First-principles data

Within r²SCAN, Si substituting for Al at the coincidence interface of Al-terminated θ-CuAl2(001) with Ta-terminated WC-type TaN(0001) (substituting on the most open Al site, one solute atom per 1.08 nm², matched at 3:15 surface cells, rotated by 15°, TaN strained by 0.1% and -3.7%) (remark: not checked against measurements; an idealized interface, with no sites tried inside the TaN) is found to have a ΔE_seg from a substitutional site in bulk CuAl2 (negative = attractive) of -0.11 eV. Within r²SCAN, Zr substituting for Al at the (211) twin boundary in θ-CuAl2 (one solute atom per 0.74 nm²) (remark: not checked against measurements) is found to have a segregation energy at the most stable site, relative to a substitutional site in bulk CuAl2 (negative = favorable segregation) of -0.39 eV.